When near-interfacial V_O defect with one S atom added, a-HfO2 on a-In3GaZn2O8 (0.1 Å deep in a-HfO2, measured from interface 1) is calculated with TASK (remark: one site in one model; shallow levels aren't counted; includes a wider rearrangement of the stack), the stable charge state at the a-In3GaZn2O8 VBM is 4 e and the stable defect charge for the Fermi level at the bottom of the conduction band of amorphous In3GaZn2O8 is 0.00 e.